formula	space group	system	functional	remark	result
Ti₃Zn₂N	P4₁32	neutral interstitial H atom, 24-atom cell, chemical potentials of the pure elements	MS0	doubtful: it includes the strain energy of another functional's geometry	energy of formation -0.35 eV
MnGa₃	Fmmm	-	SevenNet-0 (machine-learned potential)	-	volume per atom 15.4 A^3/atom
VSCl	C2/m	sheet, 2 layers	optPBE-vdW	-	magnetic moment 0.67 μ_B/atom
CaPt₃P	C2/m	neutral Pt monovacancy (9-fold site), 30-site supercell	MS-PBEl	-	mean density of states in a window of roughly ±0.4 eV centred on EF 0.375 states/eV per atom
ReCr₂O₆	P4₂/mnm	(101) facet, thickness t = 8.0 Å	DFT-r2SCAN	-	E_surf 1.64 J/m²
PtAg	P4/nmm	-	DFT-PBEsol	-	mean density of states in a window of roughly ±0.2 eV centred on EF 0.884 states/eV per atom; average band velocity magnitude at EF 4.013 10⁵ m/s
CsRbSc₂S₄	Pm	-	DFT-r2SCAN	-	volume per atom 25.3 A^3/atom
Pt₃In	C2/m	neutral interstitial N atom, 32-site supercell	AM05	-	mean density of states in a window of roughly ±0.4 eV centred on EF 0.585 states/eV per atom
MgYSn₂	I4/mmm	(100) facet, thickness t = 6.8 Å	SCAN+rVV10	-	calculated energy gap 0.00 eV
KSnFI₂	P2₁/m	-	DFT (LDA)	-	hole eff. mass (directional harmonic avg.) 1.106 m_0
Mg₂Pb₅S₄Se₃	Cm	-	DFT-HSE06	-	calculated largest spacing between adjacent energy levels near the Fermi level 0.814 eV; calculated E_LUMO − E_HOMO 0.814 eV
GaAlSb₂	R3m	neutral Sb monovacancy (next to 4 Al), 32-site supercell	DFT (LDA)	-	calculated E_LUMO − E_HOMO 0.000 eV